Calculated properties

A pair made of a substitutional In impurity and a substitutional Sn impurity in Si (spin magnetic moments of 1 and 0 μB in charge states 0 and -1, respectively) was studied in HSE06 hybrid DFT (remark: the pair isn't bound at some charges), where its mass-weighted displacement ΔQ between the charge states (0/-1) equals 1.52 amu^½ Å and its largest displacement of an atom between the charge states (0/-1) equals 0.08 Å.
A pair made of W substituting for Hf and Y substituting for Zr in ZrHfO₄ (space group #7) (polar orthorhombic phase, Hf and Zr in alternate (001) planes, charge -1, spin 1, about C1 symmetry, nucleus: O with 1 W at 2.08 Å, 2 Zr at 2.14 to 2.25 Å and 1 Hf at 2.26 Å, 2.08 Å from the atom with the most spin) was studied in HSE06 hybrid DFT, where its isotropic ¹⁷O hyperfine coupling a equals 0.68 MHz, its axial ¹⁷O hyperfine coupling b (A∥ = a + 2b) equals 2.66 MHz, its quadrupole coupling eQVzz/h of ¹⁷O equals -2.59 MHz, its field-gradient asymmetry η equals 0.41, its net spin on the atom (in its Voronoi cell) equals 0.062 electrons and its net p spin on the atom (in its PAW sphere) equals 0.016 electrons.
Within r2SCAN+rVV10, the reaction Si-CH3 + CH3OH → Si-OCH3 + CH4 of one molecule with one Si-CH3 bond in amorphous Si₄₀C₄₄H₆₀ (SiC:H, [H] = 42 at.%) (at one typical 1.88 Å bond of the attacked SiC4 unit, leaving-group C attached to 3 H and 1 Si, its other bonds at 106°, 108° and 120° to this one) (remark: the glass is a bond-switching model) is found to have a zero-point correction to the energy of the molecule beside the bond before it reacts (relative to the free gas and the empty glass) of 0.11 eV, a zero-point correction to the transition-state energy (relative to the free gas and the empty glass) of -0.04 eV and a zero-point correction to the reaction energy (from the free gas and the empty glass, with the by-product removed to the gas) of -0.01 eV.
Within ωB97X-D3(BJ), the reactant complex of the gas-phase ligand exchange WH3Cl3 + AlH3 → WH4Cl2 + AlH2Cl (singlet) is found to have a W-Cl distance (bond that the reaction breaks) of 2.29 Å, a W-Cl Mayer bond order (bond that the reaction breaks) of 1.12, a Al-H distance (bond that the reaction breaks) of 1.73 Å, a Al-H Mayer bond order (bond that the reaction breaks) of 0.39, a W-H distance (bond that the reaction forms) of 1.81 Å and a W-H Mayer bond order (bond that the reaction forms) of 0.53.
Within harmonic transition-state theory on RPBE//rev-vdW-DF2, Cu(CH₃C(O)CHC(CH₂)O)* → Cu* + CH₃C(O)CHC(CH₂)O* on the Al/Cu-terminated θ-CuAl₂(101) surface (remark: no saddle, as the path falls straight to the products) is found to have a log10 of the forward rate constant in s⁻¹ (200 °C) of 11.4, a log10 of the forward rate constant in s⁻¹ (300 °C) of 11.6, a log10 of the forward rate constant in s⁻¹ (400 °C) of 11.8 and a log10 of the backward rate constant in s⁻¹ (300 °C, per site at unit coverages) of 9.2.
The reaction N-H* + As(NMe2)3 → N-As(NMe2)2* + HNMe2 (first ligand exchange) on β-Si3N4(0001) with 6.0 NH2 and 6.0 NH per nm² (1.50 nm² cell) was studied in r2SCAN+rVV10 (remark: charges from the smooth valence density), where its Bader charge of the reacting H atom at the transition state equals 0.52 e and its Bader charge of the reacting As atom at the transition state equals 1.44 e.
Within ωB97X-D3(BJ), the vapor-phase conversion of RuCl₄ into RuHCl₅ via HCl oxidative addition (remark: a ground state's spin is unsure) is found to have a Hirshfeld charge on the Ru in the first reactant of 0.51 e.
Within DD-RSH-CAM, Rh substituting for Cd in wurtzite CdSe is found to have a highest stable charge of 1 e and a lowest stable charge of 0.00 e.
interstitial H in amorphous In2O3 (in cells of 150 atoms) (mean value over the sites) was studied in HISS (remark: a learned potential made the glass; not checked against measurements; in r2SCAN it would probably ionise first at most sites; a larger cell would probably lower r2SCAN's barrier at most sites), where its lowest single-hop barrier (charge -1, H moves among the metals) equals 0.89 eV.
Within HISS, oxygen interstitial near the heterointerface of an amorphous HfO₂ film on amorphous In₂O₃ (1.7 Å into the amorphous HfO2 from interface 2, bonded to 2 In + 1 O at charge +2, bonded to 2 Hf + 1 In at charge -2) (remark: one site in one model; a metastable level in HSE06; not converged with the cell's size; its depth differs with its charge; the same calculation in HSE06 missed its lab check) is found to have a transition level above valence band of amorphous In2O3 (+2/+1) of 2.06 eV and a transition level above valence band of amorphous In2O3 (+1/0) of 2.14 eV.
layer-ordered wurtzite AlN with dopants filling adjoining basal planes in succession (Mg on 25% and Hf on 25% of all cation sites) (σ = 0, Al₂₄Mg₁₂Hf₁₂N₄₈ supercell, monodomain) was studied in r2SCAN+rVV10 (remark: not checked against measurements), where its elastic constant C11 equals 279 GPa, its elastic constant C12 equals 113 GPa, its elastic constant C13 equals 119 GPa, its elastic constant C33 equals 242 GPa and its elastic constant C44 equals 67 GPa.
the oxo-transfer reaction IrCl(CO)₃ + N₂O → IrOCl(CO)₃ + N₂ in the gas phase was studied in r2SCAN-D4//ωB97X-D3(BJ) (remark: the same calculation in ωB97M-V missed its lab check on activation energies; part of the path wasn't followed, so the barrier may be higher; a far lower saddle may exist), where its activation enthalpy at 298 K (from separated reactants, singlet path) equals 185.0 kJ/mol.
Within HISS, interstitial H in amorphous In-W-O with an In/W atomic ratio of 5/1 (N = 165 atoms, sample 4, E_F − E_CBM = 0, with respect to ½H₂) (remark: a learned potential made the glass; not checked against measurements; includes a lasting rearrangement of the glass) is found to have a formation energy at the most stable site (charge -1, as a hydroxyl beside two trapped electrons) of -0.76 eV.
Os impurity in ZrN (space group #225) (rich limits from the elemental reference phases or the onset of spontaneous vacancy formation, neglecting secondary compound phases) was studied in RPBE on r2SCAN geometries (remark: the same calculation in r2SCAN missed its lab check), where its equilibrium activation energy of diffusion by N vacancies, from its most stable site (Zr-rich) equals 2.89 eV and its equilibrium activation energy of diffusion by N vacancies, from its most stable site (N-rich) equals 8.00 eV.
one N atom on free-standing bicrystalline graphene with a 21.8° misorientation (pentagon-heptagon tilt boundary) was studied in rev-vdW-DF2 on r2SCAN+rVV10 geometries (remark: r2SCAN+rVV10 missed the one such barrier measured; bonds of the sheet break open; only between two bound sites, not for getting free; leaving the opening costs more; partly strain, at r2SCAN+rVV10's lattice constant), where its barrier to pass through the sheet from where it lands equals 1.07 eV.
the gas-phase ligand exchange SiF3CH3 + Al(CH3)3 → SiF2(CH3)2 + Al(CH3)2F was studied in PW6B95-D3(BJ)//ωB97X-D3(BJ) (remark: not checked against measurements), where its reaction enthalpy at 298 K equals -49.9 kJ/mol.
Within BEEF-vdW on rescaled rev-vdW-DF2 geometries, a subsurface F interstitial in NiAl(110) (Al/Ni termination) (4 F* per cell, areal density 5.7 nm⁻², weakest-binding one moved to its minimum-energy site in the first 2.15 Å under the surface, other F* staying adsorbed) (remark: the same calculation in rev-vdW-DF2 missed its lab check on pure metals) is found to have an energy relative to F on the surface of 2.02 eV.
Within HSE06 hybrid DFT, a vacancy on the Y sublattice in cubic Y₂O₃ (6-fold O-coordinated Y site, mean distance 2.28 Å, total magnetic moment 1 μB for q = -2 and 0 μB for q = -3) (remark: one charge is never the lowest (negative U); such values missed their lab check) is found to have an emission width at 0 K (electron capture at charge -2) of 0.57 eV.
CH₃CH(CH₃)OH* → CH₃C(CH₃)OH* + H* on Mo(110) precovered with 1.8 CH₂CHCHCH₂/nm² (periodic surface cell of 1.12 square nanometres) was studied in RPBE//rev-vdW-DF2 (remark: the layer has a lower arrangement that the search missed), where its energy of the transition state less that on the clean surface, both relative to the gas equals 0.36 eV.
Within r2SCAN meta-GGA, an O atom (bonded to 4 In; 2.72 Å from the defect) at interstitial H (charge -1; as a hydroxyl; nearest metals Zn at 2.2 Å, In at 2.4 Å, In at 2.6 Å, Zn at 2.7 Å and Zn at 2.8 Å) in amorphous In-Ga-Zn-O (In:Ga:Zn = 2:1:3) (remark: not checked against measurements; a learned potential made the glass; it may ionize in a larger cell; metals trap two of the electrons, and in HSE06 such forms are almost never as stable as charge +1; without the cell's charged background, about 0.2 eV higher per unit of positive charge; with the core hole its sign may differ) is found to have an initial-state O 1s binding-energy shift (relative to its element's mean in the defect-free film) of -0.24 eV and an initial-state O 1s binding-energy shift (relative to the same atom without the defect) of 0.15 eV.
Within r2SCAN meta-GGA, an O atom (bonded to 2 Ga; to 2 In and 1 Ga without the defect; 1.82 Å from the defect) at an O vacancy (charge +2; the missing O was bonded to 2 Ga and 1 Zn; nearest metals Ga at 1.7 Å, Ga at 2.3 Å, Zn at 2.5 Å, Ga at 3.4 Å and Zn at 3.7 Å) in amorphous In-Ga-Zn-O (In:Ga:Zn = 2:3:1) (remark: not checked against measurements; a learned potential made the glass; includes a lasting rearrangement of the glass; without the cell's charged background, about 0.2 eV higher per unit of positive charge; with the core hole its sign may differ) is found to have an initial-state O 1s binding-energy shift (relative to its element's mean in the defect-free film) of -0.08 eV and an initial-state O 1s binding-energy shift (relative to the same atom without the defect) of 0.09 eV.
atomic P on the Cu(100) surface (1.7 P atoms/nm², most stable site) was studied in rev-vdW-DF2, where its vibrational frequency of P in the fixed host (lowest of three modes) equals 247 cm⁻¹, its vibrational frequency of P in the fixed host (middle of three modes) equals 250 cm⁻¹ and its vibrational frequency of P in the fixed host (highest of three modes) equals 269 cm⁻¹.
Within r2SCAN+rVV10, a gain peak (mostly the O-H stretch of hydrogen-bonded OH bonded to two Zn) in the infrared difference spectrum (after less before, reacting groups only, field normal to the surface, 20 cm-1 line width) of the step O-SiH2(NEt2)* + H2O → O-SiH2(OH)* + HNEt2 (earlier: SiH2(NEt2)2 binds at O-H and loses NEt2 as HNEt2) on amorphous InGaZnO₄ with a surface OH density of 6.9 nm⁻² (slab model with a cell area of 1.2 nm²) (remark: such values missed their lab check in r2SCAN+rVV10; one small patch, and a learned potential made the glass; the product may have lower forms) is found to have a harmonic wavenumber of 3653 cm-1.
the gas-phase reaction CuCp(CNMe) → CuCp + CNMe (CNMe: methyl isocyanide) was studied in a collision-limit estimate on ωB97M(2)//PBE0-D3(BJ) (remark: not checked against measurements), where its log10 of an upper bound on the high-pressure rate constant in s⁻¹ (200 °C) equals -9.2, its log10 of an upper bound on the high-pressure rate constant in s⁻¹ (300 °C) equals -4.5 and its log10 of an upper bound on the high-pressure rate constant in s⁻¹ (400 °C) equals -1.2.